InScN2 (space group P-4m2), -0.5% biaxial strain in the (001) plane / PBE0 / calculated band gap: 3.05 eV
MgCdCu4Si2Se8 (space group Pm) / HSE06 hybrid DFT / calculated band gap: 1.84 eV
ScIn3B3 (space group R3m), +3% biaxial strain in the (0001) plane / GGA-PBEsol / calculated band gap: 0.00 eV
LiRhPtBi (space group F-43m) / rSCAN / calculated band gap: 0.00 eV